Simulation summary

Pt3Si (space group Pnma), (010) surface
functional: r2SCAN
work function: 5.15 eV

hafnium telluride (HfTe) (space group #129)
functional: r2SCAN+rVV10
ΔH_f: -0.80 eV per atom

thallium copper indium sulfide (TlCu7In8S16) (space group #82)
functional: r2SCANh
net magnetic moment μ: 0.00 μ_B/atom

V2O(PO4) (space group I41/amd), (112) surface
functional: r2SCAN
work function: 4.30 eV